Computed values

| Compound | Symmetry | Case | Theory | Electron work function [eV] |
|---|---|---|---|---|
| (0001)-oriented C14 SrMg2 surface | P6_3/mmc | Sr termination above Mg | r²SCAN | 2.71 |
| NbCoIrZn | F-43m | (111) surface, ending in Zn over Ir | r²SCAN | 4.84 |
| Ta4Nb5In | P4/mmm | (001) surface, ending in In over Nb | r²SCAN | 3.76 |
| (010)-oriented Ti2Ge3Si surface | Pmma | a half-occupied layer of TiGeSi termination above TiGe2 | r²SCAN | 4.05 |
| (10-11)-oriented NiAs-type AuSn surface | - | Au termination above Sn | r²SCAN | 4.60 |
| (001)-oriented ThCr2Si2-type SrCo2Si2 surface | I4/mmm | Si termination above 2 Co | r²SCAN | 4.80 |
| (10-11)-oriented Sc2RuZn3 surface | R-3m | a half-occupied layer of Zn termination above Sc | r²SCAN | 3.32 |
| (010)-oriented SrPtIn4 surface | Cmcm | a half-occupied layer of In termination above In | r²SCAN | 4.05 |
| (0001)-oriented DyAu3Al7 surface | R-3c | 3 Al termination above Au3Al | r²SCAN | 4.35 |
| (001)-oriented Ti3P-type Nb3Si surface | P4_2/n | Nb termination above Nb and NbSi | r²SCAN | 3.52 |
| (10-11)-oriented niobium phosphide surface | P-6m2 | P termination above Nb | r²SCAN | 4.49 |
| (0001)-oriented LaNi2Rh3 surface | P6/mmm | 3 Rh termination above LaNi2 | r²SCAN | 5.14 |